* Al2 Bi1 Sb1 (space group I4̄2d, #122), (110) surface, 13.3 Å thin film: vdW-DF2 (remark: doubtful: it includes the strain energy of another functional's geometry) surface energy 0.48 J/m2